{"formula": "gas-phase abstraction W((CH3)3CN)2(N(CH3)2)2 + CH3 → W(CH3C(CH2)(CH3)N)((CH3)3CN)(N(CH3)2)2 + CH4", "xc": "ωB97M-V//ωB97X-D3(BJ)", "remark": "this method missed its lab check on transition metals' reaction enthalpies", "ΔH_rxn at 298 K [kJ mol⁻¹]": -8.3, "reaction Gibbs energy ΔrG at 100 °C and 1 bar [kJ mol⁻¹]": -11.2, "reaction Gibbs energy ΔrG at 200 °C and 1 bar [kJ mol⁻¹]": -12.0, "reaction Gibbs energy ΔrG at 300 °C and 1 bar [kJ mol⁻¹]": -12.7, "reaction Gibbs energy ΔrG at 400 °C and 1 bar [kJ mol⁻¹]": -13.3}
{"formula": "gas-phase protolysis ScCp3 + CH3OH → Sc(CH3O)Cp2 + CpH", "xc": "r²SCAN-D4//ωB97X-D3(BJ)", "remark": "the same calculation in ωB97M-V missed its lab check on transition metals' reaction enthalpies", "ΔH_rxn at 298 K [kJ mol⁻¹]": -48.8}
{"formula": "gas-phase silylation NbH3Cp2 + SiH4 → NbH2(SiH3)Cp2 + H2", "xc": "PW6B95-D3(BJ)//ωB97X-D3(BJ)", "remark": "not checked against measurements", "ΔH_rxn at 298 K [kJ mol⁻¹]": -41.6}
{"formula": "vapor-phase reaction between the acetylacetonato complex Ir(acac) and CH4 yielding IrH(acac)(CH3)", "case": "acac: acetylacetonate", "xc": "PBE0-D3(BJ)//ωB97X-D3(BJ)", "remark": "the same calculation in ωB97M-V missed its lab check on transition metals' reaction enthalpies", "ΔH_rxn at 298 K [kJ mol⁻¹]": -142.2}
{"formula": "the gas-phase protolysis NbCl5 + CH3SH → Nb(CH3S)Cl4 + HCl", "xc": "ωB97M-V//ωB97X-D3(BJ)", "remark": "this method missed its lab check on transition metals' reaction enthalpies", "ΔH_rxn at 298 K [kJ mol⁻¹]": 10.7, "reaction Gibbs energy ΔrG at 100 °C and 1 bar [kJ mol⁻¹]": 16.2, "reaction Gibbs energy ΔrG at 200 °C and 1 bar [kJ mol⁻¹]": 17.6, "reaction Gibbs energy ΔrG at 300 °C and 1 bar [kJ mol⁻¹]": 18.9, "reaction Gibbs energy ΔrG at 400 °C and 1 bar [kJ mol⁻¹]": 20.1}
{"formula": "gas-phase conversion of InH2(CH3) to InH3 via protonolysis by H2 with release of CH4", "xc": "CCSD(T)//ωB97X-D3(BJ)", "ΔH_rxn at 298 K [kJ mol⁻¹]": -32.4}
{"formula": "gas-phase oxidative addition CuCp + H2O → CuHCp(OH)", "xc": "PW6B95-D3(BJ)//ωB97X-D3(BJ)", "remark": "the same calculation in ωB97M-V missed its lab check on transition metals' reaction enthalpies", "ΔH_rxn at 298 K [kJ mol⁻¹]": 70.2}
{"formula": "gas-phase oxidative addition Pt(CH3)2(cod) + Cl2 → Pt(CH3)2(cod)Cl2", "case": "cod: 1,5-cyclooctadiene", "xc": "PBE0-D3(BJ)//ωB97X-D3(BJ)", "remark": "the same calculation in ωB97M-V missed its lab check on transition metals' reaction enthalpies; a species has a lower, rearranged form; a species has a lower isomer", "ΔH_rxn at 298 K [kJ mol⁻¹]": -157.6}
{"formula": "the gas-phase protolysis Mo(OH)3Cl2 + H2O → Mo(OH)4Cl + HCl", "xc": "PW6B95-D3(BJ)//ωB97X-D3(BJ)", "remark": "the same calculation in ωB97M-V missed its lab check on transition metals' reaction enthalpies", "ΔH_rxn at 298 K [kJ mol⁻¹]": 16.1}
{"formula": "gas-phase oxidative addition Pt(acac)2 + CH3OH → PtH(CH3O)(acac)2", "case": "acac: acetylacetonate", "xc": "r²SCAN-D4//ωB97X-D3(BJ)", "remark": "the same calculation in ωB97M-V missed its lab check on transition metals' reaction enthalpies", "ΔH_rxn at 298 K [kJ mol⁻¹]": 60.5}
{"formula": "the gas-phase protolysis Si(OCH3)4 + HI → SiI(OCH3)3 + CH3OH", "xc": "PW6B95-D3(BJ)//ωB97X-D3(BJ)", "ΔH_rxn at 298 K [kJ mol⁻¹]": 26.6}
{"formula": "the gas-phase protolysis Pt(CH3)F(CO)2 + HF → PtF2(CO)2 + CH4", "xc": "r²SCAN-D4//ωB97X-D3(BJ)", "remark": "the same calculation in ωB97M-V missed its lab check on transition metals' reaction enthalpies", "ΔH_rxn at 298 K [kJ mol⁻¹]": -19.0}
{"formula": "gas-phase conversion of TiH(CH3)Cl2 to TiH2(CH3)Cl via protonolysis by H2 with release of HCl", "xc": "CCSD(T)//ωB97X-D3(BJ)", "remark": "the same calculation in ωB97M-V missed its lab check on transition metals' reaction enthalpies", "ΔH_rxn at 298 K [kJ mol⁻¹]": 200.7}
{"formula": "gas-phase reaction of RuH2(PF3)3 with CH3OH giving the oxidative-addition product RuH3(CH3O)(PF3)3", "xc": "ωB97M-V//ωB97X-D3(BJ)", "remark": "this method missed its lab check on transition metals' reaction enthalpies; a species has a lower, rearranged form; a species is a high-lying quintet, not what would really form", "ΔH_rxn at 298 K [kJ mol⁻¹]": 529.7, "reaction Gibbs energy ΔrG at 100 °C and 1 bar [kJ mol⁻¹]": 567.6, "reaction Gibbs energy ΔrG at 200 °C and 1 bar [kJ mol⁻¹]": 579.8, "reaction Gibbs energy ΔrG at 300 °C and 1 bar [kJ mol⁻¹]": 592.0, "reaction Gibbs energy ΔrG at 400 °C and 1 bar [kJ mol⁻¹]": 604.3}
{"formula": "gas-phase oxidative addition Ru(C2H5)Cp(CO) + HBr → RuH(C2H5)CpBr(CO)", "xc": "r²SCAN-D4//ωB97X-D3(BJ)", "remark": "the same calculation in ωB97M-V missed its lab check on transition metals' reaction enthalpies; a species has a lower, rearranged form", "ΔH_rxn at 298 K [kJ mol⁻¹]": -75.1}
{"formula": "gas-phase ligand metathesis Co(acac)2 + SiCl4 → Co(acac)Cl + SiCl3OC(CH3)(CHC(CH3)(O))", "case": "acac: acetylacetonate", "xc": "PBE0-D3(BJ)//ωB97X-D3(BJ)", "remark": "not checked against measurements", "ΔH_rxn at 298 K [kJ mol⁻¹]": 57.5}
{"formula": "gas-phase conversion of Ni(CH3O)Cl to Ni(CH3O)2 via protonolysis by CH3OH with release of HCl", "xc": "PW6B95-D3(BJ)//ωB97X-D3(BJ)", "remark": "the same calculation in ωB97M-V missed its lab check on transition metals' reaction enthalpies", "ΔH_rxn at 298 K [kJ mol⁻¹]": 72.6}
{"formula": "TiH2F2 + BH3 → TiH3F + BH2F (gas-phase ligand exchange)", "xc": "r²SCAN-D4//ωB97X-D3(BJ)", "remark": "not checked against measurements", "ΔH_rxn at 298 K [kJ mol⁻¹]": 92.3}